crystal & space group & theory & remark & result \\
\hline
Ti8V2Fe & C2/m & r2SCAN & - & ρλ along the worst axis 35.3 ×10⁻¹⁶ Ω m²; transport spin polarization P$_{t}$ 4 % \\
orthorhombic Au1 Ga2 Mg1 & Cmcm & r2SCAN & - & plasma frequency 6.39 eV; √⟨v_F²⟩ 10.1 ×10⁵ m/s; figure of merit ρ$_{0λ}$ 13.3 ×10⁻¹⁶ Ω m²; smallest principal plasma frequency 5.06 eV; maximum plasma frequency 7.43 eV; ρ × λ (best axis) 10.8 ×10⁻¹⁶ Ω m² \\
hexagonal Ag3 Ca3 P2 Si1 & P$\bar{6}$2m & r2SCAN & - & unscreened free-carrier plasma energy ħω_p 2.82 eV; lowest of the three principal unscreened plasma energies 2.12 eV; lowest plasmon energy 1.35 eV; width of the transparent window on the high-energy side of the plasmon 0.00 eV; α$_{s}$ (opaque sample) 61 %; daylight transmittance of a 10 nm film 34 % \\
tetragonal Fe4 Ni5 & I4/mmm & r2SCAN & - & ρλ along the worst axis 10.6 ×10⁻¹⁶ Ω m²; transport spin polarization P$_{t}$ 85 % \\
Na3AgCl4 & I4/mmm & r2SCAN & - & 11 component of the elastic stiffness tensor in Voigt notation 60.5 GPa; 12 component of the elastic stiffness tensor in Voigt notation 16.4 GPa; 13 component of the elastic stiffness tensor in Voigt notation 18.3 GPa; 33 component of the elastic stiffness tensor in Voigt notation 61.6 GPa; 44 component of the elastic stiffness tensor in Voigt notation 12.0 GPa; 66 component of the elastic stiffness tensor in Voigt notation 12.1 GPa \\
orthorhombic Ag6 Au1 Ge1 & Amm2 & r2SCAN & - & E$_{f}$ 0.04 eV/atom \\
orthorhombic MgI$_{2}$·H$_{2}$O & Pnma & r2SCAN+rVV10 & - & convex hull distance ΔE$_{hull}$ 0.0 meV atom⁻¹; cohesive energy E$_{c}$ 3.23 eV/atom; mass per unit volume 3.85 g/cm^3; heat of formation with spin-orbit effects included -1.183 eV/atom \\
tetragonal Fe1 Mn1 Pt2 & P4/mmm & r2SCAN & - & minimum iron–platinum bond distance d$_{min}$ 2.67 Å; minimum manganese–platinum bond distance d$_{min}$ 2.72 Å \\
monoclinic Y$_{2}$O$_{3}$ & C2/m & r2SCAN & - & effective mass of holes in the b direction 2.4 mₑ; m$_{h}$ at 17° to the (100) plane normal 2.8 mₑ; hole band mass in a direction inclined at 17° to [001] 5.9 mₑ \\
Sc4Zn2InGa & R-3m & r2SCAN & - & (V$_{xx}$ − V$_{yy}$)/V$_{zz}$ at the Ga site 0.00; magnitude of e²qQ/h at the Ga site 0.894 MHz; highest NQR transition frequency for Ga 0.447 MHz \\
Ca10V6O25 & P-3 & r2SCAN & - & mean Ca Bader volume 12.5 Å^3; mean V Bader volume 7.3 Å^3; mean O Bader volume 15.7 Å^3 \\
tetragonal Ca1 La1 Ru2 Sn2 & P4mm & r2SCAN & metallic, and in good metals electrons carry most of the heat & Wiedemann–Franz estimate of κ$_{e}$ at room temperature 11 W m⁻¹ K⁻¹; Pugh ratio (K/G) 1.95; longitudinal sound velocity 4.07 km/s; shear wave velocity 2.25 km/s; v$_{m}$ 2.50 km/s; T$_{Debye}$ 257 K; amorphous limit of the lattice thermal conductivity 0.56 W m⁻¹ K⁻¹ \\
rhombohedral Cs3 Np1 S8 Sm3 & R$\bar{3}$m & r2SCAN+rVV10 & - & ab-plane hole mass 5.4 mₑ; m*$_{h}$,∥c 29 mₑ \\
cubic Cu1 Pt1 Rh1 Sc1 & F$\bar{4}$3m & r2SCAN & - & Sc 3d orbital occupancy per atom 1.8; normalized first moment of the occupied Sc 3d projected density of states about E$_{F}$ -2.85 eV; Rh 4d orbital occupancy per atom 8.5; normalized first moment of the occupied Rh 4d projected density of states about E$_{F}$ -1.99 eV; Pt 5d orbital occupancy per atom 9.1; normalized first moment of the occupied Pt 5d projected density of states about E$_{F}$ -3.35 eV \\
CeRePO & P4/nmm & r2SCAN & - & spontaneous magnetization 0.11 T; spin polarization at the Fermi level 65 % \\
tetragonal Cu1 Si1 Y1 & I4$_{1}$md & r2SCAN & - & E$_{f}$ -0.70 eV/atom \\